First-principles data

WC gives a (110) thin film of MgAuIn (roughly 9 Å in thickness, outermost Au sites occupied by Hg) a density of states within about 0.2 eV of the Fermi level of 0.469 states/eV per atom.
r²SCAN+SOC predicts that InAl$_8$(001) [I4/mmm, tetragonal] (d$_{slab}$ = 6.0 Å) (remark: doubtful) has a density of states within about 0.2 eV of the Fermi level of 0.483 states/eV per atom.
MS-PBEl gives the (100) surface of Y3Pd2 [P4/mbm] (11.5 Å film) a density of states within about 0.2 eV of the Fermi level of 0.949 states/eV per atom.
HSE06 hybrid DFT predicts that CoPtNi$_2$(100) [I-4m2, tetragonal] (d$_{slab}$ = 3.6 Å) has a density of states within about 0.2 eV of the Fermi level of 0.298 states/eV per atom, a spin polarisation near the Fermi level of -20.33 % and a largest spin moment on one atom of 2.346 μB.
r2SCAN meta-GGA predicts that alpha-Nb$_2$C(010) [Pnma, orthorhombic] (d$_{slab}$ = 4.6 Å) has a density of states within about 0.2 eV of the Fermi level of 0.505 states/eV per atom.
HSE06 hybrid DFT gives V$_2$NiSi$_2$(001) [C2/m, monoclinic] (d$_{slab}$ = 22.8 Å) a density of states within about 0.2 eV of the Fermi level of 0.352 states/eV per atom.
HSE06 hybrid DFT gives RuCoNiAl(100) [I-4m2, tetragonal] (d$_{slab}$ = 7.2 Å) a density of states within about 0.2 eV of the Fermi level of 0.235 states/eV per atom, a spin polarisation near the Fermi level of 8.03 % and a largest spin moment on one atom of 1.999 μB.
r2SCAN meta-GGA gives Ca$_2$Ni$_2$Zn(100) [Immm, orthorhombic] (d$_{slab}$ = 4.1 Å) a density of states within about 0.2 eV of the Fermi level of 0.530 states/eV per atom.
HSE12s predicts that MgPd$_3$P(010) [P2$_1$/m, monoclinic] (d$_{slab}$ = 7.8 Å) has a density of states within about 0.2 eV of the Fermi level of 0.365 states/eV per atom.
r²SCAN+SOC gives CaYPt$_4$Sn$_2$(11-20) [P-6m2, hexagonal] (d$_{slab}$ = 4.5 Å) (remark: doubtful) a density of states within about 0.2 eV of the Fermi level of 0.557 states/eV per atom.
r²SCAN+SOC gives TaMo$_2$(110) [P4/mmm, tetragonal] (d$_{slab}$ = 6.7 Å) a density of states within about 0.2 eV of the Fermi level of 1.079 states/eV per atom.
r2SCAN meta-GGA predicts that a (101) thin film of TaAu (thickness ≈ 12 Å, indexed as {111} in the underlying cubic cell, V substituted for the outermost Ta) has a density of states within about 0.2 eV of the Fermi level of 0.630 states/eV per atom, a spin polarisation near the Fermi level of 11.84 % and a largest spin moment on one atom of 2.844 μB.